Computed values

Crystal, Space group, Method, Formation energy from the elements [eV/atom]
KAgSO4, P63, r2SCAN meta-GGA, -1.49
KBa2PaO5, Immm, r2SCAN meta-GGA, -3.12